Simulation summary

Formula	Symmetry	Case	Method	Remark	γ$_{surf}$ [J m⁻²]
Al$_6$CuRu$_3$	Amm2	(010) surface plane, 8.7 Å thin film	HSE06 hybrid DFT	doubtful: it includes the strain energy of another functional's geometry	1.77
CoLiNa$_2$H$_6$	Fm-3m	(110) surface plane, 7.4 Å thin film	SOGGA	doubtful: it includes the strain energy of another functional's geometry	0.66
Al$_5$PtRh$_4$	P4/mmm	(110) surface plane, 6.2 Å thin film	DFT (PBEsol)	-	1.96
magnesium cyanamide	I-42d	(110) surface plane, 9.5 Å thin film	vdW-DF2	doubtful: it includes the strain energy of another functional's geometry	0.59
InY$_4$Se$_3$	I4/mmm	(100) surface plane, 14.5 Å thin film	r2SCAN meta-GGA	-	0.64
V5W2Cr	I4/mmm	(100) surface, 10.6 Å film	DFT (PBEsol)	-	3.01
MgNiP	P4/nmm	(100) surface, 11.3 Å film	MACE-MPA-0 (machine-learned potential)	-	0.95
WRu2	I41/amd	(001) surface, 17.6 Å film	r2SCAN meta-GGA	-	3.43
Sc5Co	C2/m	(100) surface, 20.3 Å film	DFT (PBEsol)	-	1.17
ZrTl$_4$Te$_4$	C2/m	(110) surface plane, 4.0 Å thin film	r2SCAN meta-GGA	-	0.37
VPtGa	I4mm	(110) surface, 5.9 Å film	MACE-MPA-0 (machine-learned potential)	-	1.54
NiCoLaP$_2$	I-4m2	(100) surface plane, 3.8 Å thin film	PET-OMat-S (machine-learned potential)	-	1.08
tin disulfide	I-42d	(110) surface plane, 10.1 Å thin film	HSE06 hybrid DFT	-	0.56
TaWSi4	P4/mmm	(110) surface, 11.4 Å film	r2SCAN meta-GGA	-	2.41
ordered Ta$_{0.5}$Nb$_{1.5}$CN	P-6m2	(11-20) surface plane, 6.0 Å thin film	r2SCAN meta-GGA	-	3.04
Pt$_7$Rh$_3$	C2/m	(100) surface plane, 20.6 Å thin film	DFT (PBEsol)	-	2.50
ordered Hf$_{0.8}$Ti$_{0.2}$C	I4/m	(100) surface plane, 14.4 Å thin film	MACE-MPA-0 (machine-learned potential)	-	2.61
CaVB4	P6/mmm	(11-20) surface, 9.1 Å film	r²SCAN+rVV10	doubtful: it includes the strain energy of another functional's geometry	2.30
niobium dioxide	P2$_1$/c	(001) surface plane, 10.1 Å thin film	r²SCAN+rVV10	doubtful: it includes the strain energy of another functional's geometry	1.28
MgZnO2	P-4m2	(100) surface, 14.6 Å film	r²SCAN+D3(BJ)-ATM	-	1.47
Pd2Ni6N	Fm-3m	(111) surface, 4.2 Å film	SevenNet-l3i5 (machine-learned potential)	-	1.47
NiEr2BaO5	Immm, orthorhombic	(100) surface plane, t_film = 3.7 Å	DFT (PBEsol)	-	1.01
Ni$_2$CaP$_4$	Fddd	(010) surface plane, 11.5 Å thin film	HSE06 hybrid DFT	doubtful: it includes the strain energy of another functional's geometry	0.98
Al8Si	I4/mmm	(101) surface, 3.6 Å film	HSE06 hybrid DFT	doubtful: it includes the strain energy of another functional's geometry	1.11